Calculated properties

We ran rev-vdW-DF2 on Pt(cod)* + O* ⟶ Pt* + cyclo[CH(O)CH2CH2CHCHCH2CH2CH]* over platinum(111) (cod: 1,5-cyclooctadiene) (remark: this method puts whole depositions too far uphill) and found that its energy change of the surface reaction, each species adsorbed on its own is 1.38 eV.

When Re substituting for Si in cubic NiSi2 (Fm-3m) (chemical-potential range limited by precipitation of the pure elements or by vacancies forming spontaneously, without other compounds as competing phases) is calculated with PBEsol on r2SCAN geometries (remark: not checked against measurements), the dissolution energy of Re from bulk Re (Ni-rich) is 0.81 eV and the dissolution energy of Re from bulk Re (Si-rich) is 1.49 eV.

We ran r2SCAN+rVV10 on a parallel bilayer of GaSe-type InS midway between AbbA BccB and AbbA CaaC stacking (site letters run upward through the stack, cations lowercase and anions uppercase) (remark: not checked against measurements) and found that its ΔE vs. AbbA BccB stacking is 19.38 meV per unit cell and its spacing of the atomic planes bounding the van der Waals gap is 3.154 angstrom.

We ran HSE06 on r2SCAN geometries on a Ga atom (bonded to 5 O; to 4 O without the defect; 2.45 Å from the defect) at interstitial H (charge +1; as a hydroxyl; nearest metals Ga at 2.4 Å, Ga at 2.4 Å, Ga at 2.5 Å, Ga at 2.9 Å and Zn at 3.1 Å) in amorphous Ga-Zn-O with Ga:Zn = 5:1 (remark: such values missed their lab check; a learned potential made the glass) and found that its nuclear quadrupole coupling constant C_Q of ⁷¹Ga is 19.5 MHz.

When an In atom (bonded to 6 O; 3.60 Å from the defect) at an O vacancy (charge +2; the missing O was bonded to 4 In; nearest metals In at 2.2 Å, In at 2.5 Å, In at 2.5 Å, In at 2.6 Å and In at 3.1 Å) in amorphous In-Ga-Zn oxide (In:Ga:Zn = 4:1:1) is calculated with DFT-r2SCAN (remark: not checked against measurements; a learned potential made the glass; without the cell's charged background, about 0.2 eV higher per unit of positive charge; with the core hole its sign may differ), the initial-state In 1s core-level binding energy shift relative to the In average in the defect-free film is 0.31 eV and the defect-induced initial-state shift in the In 1s binding energy of the same atom is 0.25 eV.

When Co on Sn's site in Zn2SnO4 (P4122) is calculated with DD-RSH-CAM (remark: a charge may not be stable; less sure for a partly filled d or f shell; the host's gap may be too wide; this method missed its lab check), the (+1/0) defect level above the top of the valence band is 1.76 eV and the (+1/0) defect level below the bottom of the conduction band is 3.02 eV.

When an O atom (neighbours Ga at 1.84 Å (which has 4 O), Zn at 2.03 Å (4 O), In at 2.17 Å (6 O), In at 2.20 Å (6 O)) in amorphous In-Ga-Zn-O (In:Ga:Zn = 2:1:3) (pristine, quenched model 3, 1 eV broadening, energies calibrated against the measured ZnO peak) is calculated with LAK with a full core hole on r2SCAN geometries (remark: not checked against measurements; a learned potential made the glass), the maximum cross-section σ_max of the 1st of 4 O K-edge absorption peaks is 1.03 Mb, the oxygen K-edge photoabsorption cross section at peak 2 of 4 is 0.97 Mb, the σ_peak (O K-edge XAS, peak 3 of 4) is 0.70 Mb and the O K-edge absorption cross section at the 4th of 4 peaks is 0.38 Mb.

We ran ωB97M-V/SMD//B3LYP-D4 on the aqueous cleavage of the Si-O bond of Si(OH)2F-OSiH3 (a cluster model of SiO2) by HF2⁻ (1 further explicit water, etchant at 1 mol/L, associative path) (remark: this method missed its lab check; with so few waters the barrier may be far off) and found that its gas-phase electronic term ΔE‡_gas of the Gibbs energy of activation at 25 °C is -100.3 kJ mol⁻¹, its continuum solvation contribution to the Gibbs energy of activation at 25 °C is 68.2 kJ mol⁻¹, its ΔZPE term of the free-energy barrier ΔG‡ at 25 °C is 12.7 kJ mol⁻¹, its thermal enthalpy correction to ΔG‡ (excluding ZPE) at 25 °C is -2.0 kJ mol⁻¹ and its entropic component of the activation free energy (−TΔS, 25 °C) is 53.0 kJ mol⁻¹.

When an O atom (bonded to 3 In; 3.00 Å from the defect) (the lower in coupling of 2 such) at an O vacancy (charge +2; the missing O was bonded to 3 In and 1 Zn; nearest metals Zn at 2.0 Å, In at 2.4 Å, In at 2.5 Å, In at 2.6 Å and In at 3.3 Å) in amorphous In-Zn-O with In:Zn = 2:1 is calculated with HSE06 on r2SCAN geometries (remark: such values missed their lab check; a learned potential made the glass), the nuclear quadrupole coupling constant C_Q of ¹⁷O is -4.44 MHz.

When an O atom (neighbours Ga at 1.89 Å (which has 4 O), Zn at 1.91 Å (3 O), Zn at 2.09 Å (4 O), In at 2.33 Å (4 O); 3.5 Å from the defect) at an O vacancy holding one H (charge -1; as H on metal; the missing O was bonded to 3 In; nearest metals In at 1.7 Å, In at 1.8 Å, In at 2.2 Å, Zn at 3.1 Å and In at 3.2 Å) in non-crystalline InGaZnO4 is calculated with HSE06 ΔSCF on r2SCAN geometries (remark: not checked against measurements; a learned potential made the glass; it may ionize in a larger cell; metals trap two of the electrons, and in HSE06 such forms are almost never as stable as charge +1; without the cell's charged background, about 0.2 eV higher per unit of positive charge), the O 1s core-level shift (CLS) from the mean O binding energy in the pristine film is 0.26 eV.

When Cd diffusion by exchange with a vacancy in cubic HfN (Fm-3m) (Hf-site substitutional–vacancy pair, vacancy also on the Hf site) is calculated with PBEsol on r2SCAN geometries (remark: not checked against measurements), the Eb(solute–vacancy), with Eb > 0 for attraction is 0.04 eV.

When one CO2 molecule in amorphous hydrogenated carbon (a-C:H) containing 36 at.% hydrogen (C96H54 model) (at one cell's bottleneck, in a ring of 23 C atoms, centred 1.52 Å from the nearest atom of the undisturbed glass, closest contact O to H 1.83 Å, at the transition state) is calculated with r2SCAN+rVV10 (remark: the glass is a bond-switching model; for the intact gas, which may also react with the glass), the 7th highest harmonic vibrational wavenumber of the guest in the rigid glass is 190 cm-1 and the 8th highest harmonic vibrational wavenumber of the guest in the rigid glass is 110 cm-1.

We ran LAK on r2SCAN geometries on an In atom (bonded to 6 O; 3.84 Å from the defect) at an O vacancy (charge +2; the missing O was bonded to 1 In, 1 Ga and 1 Zn; nearest metals In at 2.3 Å, Zn at 2.7 Å, Zn at 2.7 Å, Ga at 3.2 Å and Ga at 3.4 Å) in amorphous In-Ga-Zn-O (In:Ga:Zn = 4:2:3) (remark: such values missed their lab check, which had only other elements; a learned potential made the glass; includes a lasting rearrangement of the glass) and found that its indium-115 quadrupolar coupling C_Q is -244 MHz.

We ran DFT-PBEsol on the band of the C-H stretch of CH bonded to two C and two Mo (the higher in wavenumber of 2 such; one mode per cell) at the reacting site after the step aniline → NHPh* + H* (aniline dissociates at a bond to H) on pristine Mo(110) slab (lateral cell size 1.1 nm²) (remark: not checked against measurements; the product may have lower forms) and found that its per-cell infrared absorption intensity for light polarized normal to the surface is 0.4 km/mol.

When gaseous AlH2(iBu) (name: dihydrido(isobutyl)aluminium) is calculated with binary-encounter-Bethe (BEB) theory on G0W0 levels//ωB97X-D3(BJ) (remark: not checked against measurements), the electron ionization (EI) cross-section peak energy is 67 eV.

When the gas-phase ligand exchange Ti(CH3)2Br2 + Al(CH3)3 → Ti(CH3)3Br + Al(CH3)2Br is calculated with ωB97X-D3(BJ), the r(Ti–Br) of the reacting bond in the first reactant is 2.34 angstrom, the Mayer bond order of the reacting Ti-Br bond in the first reactant is 1.10, the Hirshfeld charge of Ti in the first reactant is 0.43 e, the d(Al–C) of the reacting bond in the second reactant is 1.96 angstrom, the MBO(Al–C) for the reacting bond in the second reactant is 1.05 and the Hirshfeld charge of the aluminum atom in the second reactant is 0.59 e.